compound	symmetry	functional	density of states within about 0.4 eV of the Fermi level [states/eV per atom]
HfV8Mo3	P3m1, trigonal	TM	0.811